intermetallic NiMo$_{2}$ (space group I4/mmm, no. 139); r²SCAN; density of states within about 0.2 eV of the Fermi energy: 1.382 states/eV per atom; average Fermi velocity: 2.025 10⁵ m/s